Relaxed structures from a DFT study of Mn at the coincidence interface of Mo(110) with β-Si3N4(0001)

They can include metastable forms and reference structures, such as a clean host or a free molecule. Learned potentials proposed many of the starting structures, and made any amorphous part.

A periodic cell (MnMo89N64Si48, net moment 3.3 μB), relaxed in r2SCAN with the first 43 atoms held:
202
Lattice="0 7.7175 0 -13.6428 0 0 -1.589 -1.1952 25.0863" pbc="T T T"
Mo -8.42 0.877 0.298
Mo -11.044 1.123 0.42
Mo -5.679 1.087 0.377
Mo -12.134 3.573 0.398
Mo -6.43 3.648 0.365
Mo -1.152 3.65 0.389
Mo -9.145 3.692 0.401
Mo -12.894 6.326 0.419
Mo -1.97 6.362 0.403
Mo -0.095 1.065 0.539
Mo -3.803 3.901 0.468
Mo -4.747 6.328 0.488
Mo -2.956 1.171 0.599
Mo -10.226 6.048 0.669
Mo -7.429 6.262 0.733
N -11.529 1.501 22.033
N -2.222 1.028 22.066
N -6.637 1.457 22.091
Si -14.833 2.458 22.116
N -9.056 4.964 22.099
N -4.761 5.199 22.065
N -13.46 5.405 22.12
Si -10.848 -0.092 22.189
Si -8.401 1.648 22.213
Si -4.013 3.615 22.18
N -2.261 3.849 22.215
Si -1.586 5.47 22.223
Si -7.99 6.339 22.232
N -9.079 0.025 22.329
N -4.514 -0.034 23.431
Si -12.052 2.371 23.426
N -13.751 2.521 23.428
Si -2.784 0.249 23.51
Si -5.623 1.343 23.496
Si -12.49 5.491 23.542
Si -5.175 6.053 23.508
N -11.491 -0.788 23.635
N -8.998 2.539 23.582
N -4.45 2.666 23.573
N -11.335 4.028 23.596
Si -9.538 4.213 23.588
N -6.906 6.341 23.62
N -2.11 6.243 23.74
Mo -10.153 2.353 2.576
Mo -7.411 2.396 2.599
Mo -0.168 4.972 2.602
Mo -11.981 7.512 2.642
Mo -6.499 -0.111 2.72
Mo -12.902 2.388 2.698
Mo -4.702 2.434 2.674
Mo -1.972 2.441 2.656
Mo -11.078 4.905 2.684
Mo -8.31 4.92 2.745
Mo -5.594 4.961 2.722
Mo -2.883 5.007 2.678
Mo -9.248 7.543 2.683
Mo -1.071 7.533 2.67
Mo -3.808 7.551 2.679
Mo -13.801 1.108 4.886
Mo -11.067 1.093 4.896
Mo -8.352 1.102 4.884
Mo -5.606 1.113 4.885
Mo -2.877 1.112 4.907
Mo -11.986 3.657 4.889
Mo -9.25 3.655 4.889
Mo -6.51 3.669 4.914
Mo -3.776 3.686 4.909
Mo -1.063 3.691 4.903
Mo -12.889 6.245 4.888
Mo -10.17 6.243 4.898
Mo -7.433 6.249 4.917
Mo -4.705 6.251 4.915
Mo -1.969 6.254 4.907
Mo -11.987 -0.187 7.119
Mo -9.243 -0.182 7.115
Mo -6.509 -0.183 7.143
Mo -3.782 -0.179 7.136
Mo -1.067 -0.175 7.134
Mo -12.893 2.391 7.121
Mo -10.158 2.384 7.108
Mo -7.418 2.398 7.115
Mo -4.682 2.392 7.125
Mo -1.97 2.395 7.134
Mo -13.795 4.954 7.138
Mo -11.075 4.954 7.12
Mo -8.347 4.962 7.116
Mo -5.595 4.971 7.135
Mo -2.879 4.975 7.139
Mo -5.622 1.049 9.313
Mo -11.073 1.123 9.318
Mo -8.326 1.108 9.322
Mo -9.241 3.674 9.334
Mo -6.531 3.681 9.29
Mo -12.881 6.252 9.334
Mo -13.826 1.148 9.372
Mo -2.885 1.08 9.401
Mo -11.952 3.649 9.375
Mo -3.796 3.669 9.36
Mo -1.061 3.687 9.369
Mo -10.158 6.217 9.35
Mo -7.409 6.23 9.359
Mo -4.713 6.234 9.44
Mo -1.971 6.274 9.382
Mo -12.027 -0.151 11.447
Mo -9.187 -0.157 11.399
Mo -4.744 2.433 11.386
Mn -2.777 4.963 11.445
Mo -7.398 2.416 11.486
Mo -13.562 4.968 11.508
Mo -1.107 -0.24 11.624
Mo -6.474 -0.064 11.638
Mo -12.896 2.328 11.577
Mo -10.195 2.346 11.586
Mo -8.301 4.853 11.556
Mo -10.985 5.017 11.598
Mo -3.815 -0.049 11.709
Mo -2.035 2.267 11.71
Mo -5.661 5.008 11.669
N -2.348 0.712 13.15
N -11.557 1.43 13.351
N -6.786 1.358 13.444
N -2.325 3.988 13.396
Si -4.082 3.639 13.479
N -9.144 4.99 13.519
N -4.805 5.23 13.515
Si -1.585 5.734 13.513
Si -10.914 -0.282 13.563
Si -8.533 1.613 13.575
Si -14.284 3.304 13.567
Si -8.037 6.349 13.583
N -9.181 -0.023 13.657
N -13.66 4.976 13.772
N -4.606 0.037 14.734
Si -2.834 0.243 14.789
Si -5.685 1.435 14.821
N -11.375 3.868 14.845
Si -12.045 2.238 14.857
N -4.576 2.805 14.931
Si -9.624 4.088 14.903
Si -5.296 6.133 14.89
N -13.794 2.457 14.981
N -8.921 2.492 15.011
Si -12.457 5.233 15.002
N -7.043 6.302 15.003
N -2.104 6.388 15.002
N -11.463 6.672 15.018
N -2.317 1.064 16.278
N -11.595 1.413 16.338
N -6.623 1.463 16.332
Si -1.234 2.447 16.336
Si -4.049 3.682 16.348
N -2.278 3.874 16.298
N -4.794 5.286 16.347
Si -10.868 -0.184 16.421
N -9.11 0.011 16.406
Si -8.385 1.625 16.413
N -9.129 4.913 16.379
N -13.446 5.313 16.442
Si -1.567 5.485 16.397
Si -8.061 6.312 16.42
N -4.575 0.02 17.741
Si -2.816 0.213 17.744
Si -5.618 1.442 17.766
Si -12.117 2.276 17.765
N -13.888 2.41 17.782
N -8.867 2.484 17.848
N -4.551 2.847 17.795
N -11.399 3.887 17.798
Si -9.632 4.074 17.82
Si -5.292 6.125 17.791
N -7.058 6.293 17.848
N -2.061 6.335 17.83
Si -12.442 5.308 17.857
N -11.376 6.714 17.867
N -2.292 1.034 19.201
N -11.605 1.446 19.211
N -6.602 1.469 19.224
Si -1.232 2.447 19.221
Si -4.035 3.673 19.249
N -2.275 3.869 19.243
N -4.801 5.264 19.226
Si -10.846 -0.146 19.291
N -9.087 0.031 19.322
Si -8.366 1.64 19.29
N -9.108 4.916 19.257
N -13.438 5.35 19.286
Si -1.567 5.482 19.284
Si -8.043 6.324 19.3
Si -2.803 0.193 20.649
Si -12.103 2.323 20.626
N -13.869 2.45 20.642
N -11.361 -0.961 20.745
N -4.564 0.004 20.677
Si -5.61 1.429 20.661
N -8.863 2.486 20.729
N -4.524 2.814 20.689
N -11.385 3.934 20.716
Si -9.607 4.09 20.706
Si -12.429 5.354 20.708
Si -5.282 6.106 20.672
N -7.04 6.313 20.732
N -2.078 6.307 20.735

A slab (MnMo90N64Si48, net moment 3 μB), relaxed in r2SCAN with the first 43 atoms held:
203
Lattice="0 7.7175 0 -13.6428 0 0 0 0 36.51" pbc="T T F"
N -2.222 1.028 15.489
N -11.529 1.501 15.456
N -6.637 1.457 15.515
Si -1.19 2.458 15.539
N -9.056 4.964 15.523
N -4.761 5.199 15.489
N -13.46 5.405 15.544
Si -8.401 1.648 15.637
Si -4.013 3.615 15.604
N -2.261 3.849 15.639
Si -1.586 5.47 15.646
Si -10.848 7.625 15.613
Si -7.99 6.339 15.655
N -9.079 0.025 15.752
Si -12.052 2.371 16.849
Si -2.784 0.249 16.934
Si -5.623 1.343 16.92
N -0.108 2.521 16.851
Si -5.175 6.053 16.932
N -4.514 7.683 16.855
N -8.998 2.539 17.006
N -4.45 2.666 16.996
N -11.335 4.028 17.02
Si -9.538 4.213 17.011
Si -12.49 5.491 16.966
N -6.906 6.341 17.044
N -11.491 6.929 17.059
N -2.11 6.243 17.164
Mo -10.009 7.399 18.808
Mo -0.08 2.378 18.908
Mo -10.734 2.497 18.911
Mo -8.019 2.453 18.875
Mo -2.741 2.455 18.899
Mo -0.84 5.131 18.929
Mo -3.559 5.167 18.913
Mo -12.633 7.645 18.93
Mo -7.268 7.608 18.887
Mo -5.392 2.706 18.978
Mo -6.336 5.132 18.998
Mo -1.684 7.586 19.049
Mo -4.545 7.692 19.109
Mo -11.815 4.852 19.179
Mo -9.018 5.067 19.243
Mn -0.203 1.052 6.532
N -2.321 4.285 6.634
N -9.182 0.079 6.736
N -1.821 7.667 6.791
N -11.875 1.318 6.922
N -6.678 1.483 6.91
Si -0.755 3.566 6.923
N -9.158 4.971 6.926
N -4.918 5.323 6.86
Si -11.008 7.567 6.86
Si -3.952 4.068 7.115
N -0.035 5.164 7.106
Si -1.612 5.954 7.104
Si -8.263 1.476 7.162
Si -8.345 6.335 7.165
N -4.579 0.062 8.218
Si -5.612 1.49 8.209
Si -5.352 6.163 8.233
Si -2.823 0.059 8.296
Si -12.08 2.287 8.307
N -0.254 2.56 8.313
N -4.418 2.853 8.264
N -11.408 3.888 8.261
Si -9.639 4.103 8.273
N -8.978 2.454 8.369
Si -12.46 5.285 8.368
N -7.119 6.408 8.368
N -11.419 6.693 8.364
N -2.309 6.171 8.646
N -2.262 0.985 9.706
N -4.896 5.262 9.749
N -9.12 0.03 9.774
N -11.646 1.432 9.769
N -6.59 1.53 9.751
Si -8.365 1.648 9.823
Si -1.267 2.416 9.759
Si -4.066 3.696 9.786
N -2.295 3.814 9.814
N -9.123 4.893 9.795
N -13.439 5.326 9.849
Si -8.08 6.315 9.841
Si -10.892 7.555 9.793
Si -1.573 5.401 9.934
N -4.571 0.006 11.184
Si -2.808 0.177 11.188
Si -5.613 1.435 11.19
Si -12.126 2.286 11.201
N -0.25 2.413 11.194
N -4.545 2.835 11.22
N -11.399 3.891 11.232
Si -9.635 4.076 11.236
Si -5.309 6.117 11.198
N -8.872 2.482 11.259
Si -12.436 5.316 11.265
N -7.074 6.316 11.26
N -2.06 6.304 11.329
N -11.375 6.727 11.258
N -2.288 1.026 12.63
N -11.608 1.448 12.637
N -6.603 1.465 12.648
Si -1.234 2.442 12.644
N -4.818 5.254 12.643
N -9.092 0.033 12.729
Si -8.365 1.639 12.705
Si -4.036 3.669 12.675
N -2.274 3.861 12.701
N -9.107 4.915 12.678
N -13.426 5.346 12.711
Si -8.05 6.327 12.719
Si -10.85 7.574 12.697
Si -1.557 5.469 12.755
N -4.566 0 14.105
Si -2.806 0.193 14.076
Si -5.611 1.426 14.084
Si -12.102 2.324 14.052
N -0.223 2.448 14.065
N -8.861 2.484 14.148
N -4.526 2.81 14.115
N -11.38 3.932 14.147
Si -9.605 4.088 14.127
Si -12.421 5.353 14.131
Si -5.285 6.101 14.089
N -7.044 6.315 14.152
N -2.079 6.308 14.182
N -11.358 6.758 14.161
Mo -11.741 1.158 21.085
Mo -9.004 1.202 21.11
Mo -1.758 3.776 21.105
Mo -13.568 6.318 21.148
Mo -6.294 1.241 21.184
Mo -3.562 1.245 21.162
Mo -0.847 1.194 21.208
Mo -12.668 3.71 21.194
Mo -7.189 3.77 21.232
Mo -4.474 3.814 21.184
Mo -10.84 6.347 21.191
Mo -2.661 6.339 21.179
Mo -8.093 6.414 21.231
Mo -5.403 6.361 21.187
Mo -9.902 3.726 21.252
Mo -13.572 2.465 23.394
Mo -10.839 2.469 23.404
Mo -8.106 2.48 23.422
Mo -5.372 2.493 23.407
Mo -2.655 2.499 23.402
Mo -11.758 5.055 23.41
Mo -9.028 5.064 23.431
Mo -6.298 5.059 23.419
Mo -3.564 5.067 23.401
Mo -0.835 5.051 23.394
Mo -12.654 7.619 23.407
Mo -9.943 7.637 23.399
Mo -7.204 7.643 23.4
Mo -4.472 7.64 23.413
Mo -1.747 7.633 23.392
Mo -11.753 1.197 25.629
Mo -9.022 1.201 25.642
Mo -6.293 1.206 25.641
Mo -3.561 1.204 25.63
Mo -0.835 1.201 25.624
Mo -12.66 3.77 25.632
Mo -9.933 3.771 25.634
Mo -7.201 3.775 25.643
Mo -4.472 3.778 25.641
Mo -1.744 3.773 25.627
Mo -13.572 6.345 25.63
Mo -10.842 6.347 25.643
Mo -2.652 6.347 25.633
Mo -8.115 6.351 25.645
Mo -5.382 6.355 25.639
Mo -13.57 2.486 27.871
Mo -10.843 2.49 27.879
Mo -8.115 2.489 27.879
Mo -5.38 2.487 27.879
Mo -2.652 2.486 27.873
Mo -11.753 5.059 27.874
Mo -9.022 5.064 27.883
Mo -6.293 5.06 27.88
Mo -3.563 5.059 27.875
Mo -0.835 5.06 27.875
Mo -12.662 7.634 27.875
Mo -9.936 7.633 27.878
Mo -7.203 7.635 27.881
Mo -4.474 7.631 27.877
Mo -1.747 7.632 27.874
Mo -11.755 1.203 30.003
Mo -9.025 1.204 30.006
Mo -6.292 1.2 30.003
Mo -3.561 1.203 30.005
Mo -0.836 1.203 30.003
Mo -12.659 3.775 30.005
Mo -9.936 3.774 30.005
Mo -7.201 3.776 30.004
Mo -4.469 3.775 30.003
Mo -1.741 3.775 29.999
Mo -13.571 6.346 30.002
Mo -10.843 6.349 30.007
Mo -8.116 6.345 30.005
Mo -5.382 6.348 30.004
Mo -2.654 6.349 30.001
